Simulation summary

dissociative electron capture by Te(NH2)2 in the gas phase giving Te(NH2) + NH2⁻ by CCSD(T)//ωB97X-D3(BJ) (remark: not checked against measurements) => thermochemical threshold at 0 K 1.60 eV
amorphous In-Ga-Zn oxide (In:Ga:Zn = 1:1:2), Zn atom (bonded to 4 O at 1.91 to 2.04 Å), defect-free, quenched sample 5 by LAK on r²SCAN geometries (remark: such values missed their lab check; a learned potential made the glass) => ⁶⁷Zn quadrupolar coupling constant C_Q -13.2 MHz
O solute at an interstitial site of the Σ27 (1 -4 1)/(-11 -4 5) asymmetric boundary in fcc Cu, 35.4°, site at rank 30 of 91 in descending stability according to a machine-learned interatomic potential, solute atoms per area 1.23 nm⁻² by PBEsol + Landauer transport (remark: the same calculation in r2SCAN missed its lab check on pure metals' clean boundaries) => increase in resistance-area product over the clean boundary 0.149 fΩ m², area-specific resistance 0.317 fΩ m², R̄ 26.4 %, Landauer conductance per unit area 0.8338 ×10¹⁵ S/m²
amorphous InGaZnO4 with 6.9 OH/nm², reaction O-H* + Ru(EtCp)2 → O-Ru(EtCp)* + EtCpH (Ru(EtCp)2 = bis(ethylcyclopentadienyl)ruthenium) at a full inhibitor layer of butanethiol (bound by BuSH + OH* → C4H9S* + H2O; 5.2 per nm²), 10 Pa gas pressure, 1.16 nm² cell by transition-state theory on optB88-vdW//r²SCAN+rVV10 (remark: not checked against measurements; from a constrained structure, not a true saddle; one patch of a glass that a learned potential made; the slab has a lower form; with estimated vibrations) => log10 of the rate constant from the adsorbed state in s⁻¹ at 250 °C -43.1
zinc-blende silicon carbide, Cr at the C position (CrC), q = +1, spin moment 3 μB, Cr relaxed off-site into an interstitial-vacancy-like configuration, defect density 1e20 cm⁻³, without phonon-carrier scattering by HSE06 (partly with r²SCAN force constants) + T-matrix and Boltzmann transport (remark: the same calculation in r2SCAN missed its lab check on dopants that give free carriers; the defect's scattering is probably a little low; leaves out scattering by the defect's spin or reorientation) => average phonon-defect scattering rate at 2 THz due to force-constant changes only 0.50 ns⁻¹, average phonon-defect scattering rate at 3 THz due to force-constant changes only 3.6 ns⁻¹, average phonon-defect scattering rate at 4 THz due to force-constant changes only 23 ns⁻¹, average phonon-defect scattering rate at 6 THz due to force-constant changes only 120 ns⁻¹, average phonon-defect scattering rate at 8 THz due to force-constant changes only 200 ns⁻¹, average phonon-defect scattering rate at 12 THz due to force-constant changes only 150 ns⁻¹
gas-phase dissociative ionization e⁻ + SiMe2F2 → SiMe2F + F⁺ + 2 e⁻ by r²SCAN-D4//ωB97X-D3(BJ) (remark: not checked against measurements) => thermochemical threshold at 0 K 24.38 eV
gas-phase dissociation AlMe(NiPr2)⁺ → AlMe + NiPr2⁺ (rearranged) by ωB97M-V//ωB97X-D3(BJ) (remark: not checked against measurements) => ΔE_diss(0 K) 1.92 eV
beta-silicon nitride [P6_3/m], diffusion of interstitial B, path: the lowest for long-range travel along one line, charge -1 by HSE (remark: a rival form or path lies close; not checked against measurements) => migration volume (positive if pressure raises the barrier) 4.4 Å³, dE_m/dε for in-plane biaxial strain, (001) plane (ε > 0 in tension) -484 meV/%, minimum strain derivative of the migration barrier over orientations, uniaxial stress along [100] (tensile strain positive) -237 meV/%, maximum strain derivative of the migration barrier over orientations, uniaxial stress along [100] (tensile strain positive) -55 meV/%
α-cristobalite SiO2(101) with 4.9 single silanols per nm², Hf atom (in C12H15Hf; bonded to H and 10 C, and to O of the surface) of the adsorbed product of the step O-Hf(MeCp)2(OMe)* → O-HfH(MeCp)2* + H2C=O (earlier: Hf(MeCp)2Me(OMe) binds at O-H and loses Me as CH4), coverage 0.61 per nm² by PBEsol ΔSCF on r²SCAN+rVV10 geometries (remark: not checked against measurements; the product may have lower forms; less sure for a transition metal in a compound) => core-level Hf 4f7/2 binding-energy shift (relative to Hf bonded to O and 11 C in gaseous Hf(MeCp)2Me(OMe)) 0.67 eV
an O vacancy with added 2 H near the interface of amorphous Al2O3 on amorphous InGaZnO4, 5.1 Å into the amorphous Al2O3 from interface 1 by HSE (remark: one site in one model; the passivant doesn't stay bonded at the defect; this method missed its lab check) => (+4/+2) charge transition level above the a-InGaZnO4 VBM 2.19 eV
elementary step OH* → H* + O* over the silicon-terminated (10-11) facet of hexagonal MoSi2 by rev-vdW-DF2 (remark: this method missed its lab check) => activation barrier relative to the adsorbed reactant 0.86 eV
the gas-phase ion-pair formation e⁻ + Mo(NtBu)F2 → Mo(NtBu)F⁺ + F⁻ + e⁻ by PBE0-D3(BJ)//ωB97X-D3(BJ) (remark: not checked against measurements) => thermochemical threshold at 0 K 9.47 eV
titanium-doped HfO2 in the polar Pca2_1 phase, Ti on 9.38% of cation sites, fully relaxed, one Hf29Ti3O64 special quasirandom structure (SQS), single-domain, x_1 along the long axis and x_3 along P, with P referenced to fluorite by HSE (remark: not checked against measurements) => stress-form piezoelectric constant (e33) -1.80 C m⁻², stress-form piezoelectric constant (e31) -3.28 C m⁻², stress-form piezoelectric constant (e32) -1.96 C m⁻², stress-form piezoelectric constant (e15) -0.64 C m⁻², stress-form piezoelectric constant (e24) 0.49 C m⁻²
NiSi [Pnma], 0.2 at.% excess Si by RPBE + transition-state theory with r²SCAN vibrations (remark: the same calculation in r2SCAN missed its lab check on diffusion in compounds; a lower path may exist) => activation energy for net-transport (non-tracer) diffusion of whole formula units along the c axis at 300 °C 2.49 eV, log10 of the mass-transport (not tracer) diffusion coefficient of whole formula units in cm²/s at 100 °C along the c axis -34.5, log10 of the mass-transport (not tracer) diffusion coefficient of whole formula units in cm²/s at 300 °C along the c axis -22.9, log10 of the mass-transport (not tracer) diffusion coefficient of whole formula units in cm²/s at 400 °C along the c axis -19.6
hydroxylated tetragonal SrTiO3(001), SrO-ended, with 3.3 OH that bridge two Sr and 3.3 lattice OH per nm², etch step *Sr + *OH + HCl(g) → *Sr-Cl + H2O(g) (HCl turning OH into H2O, with its Cl going to Sr), periodic surface cell, 1.21 nm² in area by rev-vdW-DF2//r²SCAN+rVV10 (remark: not checked against measurements; a better way to the gas may need less; the surface is metastable, as it has a lower form) => desorption energy of the gaseous reaction product 1.13 eV
the gas-phase abstraction GaF3 + CH3 → GaF2 + CH3F by ωB97X-D3(BJ) => net atomic charge of Ga in the first product by Hirshfeld partitioning 0.60 e, C–F internuclear separation for the new bond in the second-listed product 1.39 Å, BO_Mayer(C–F) of the new bond in product 2 0.86, C Hirshfeld charge (product 2) -0.01 e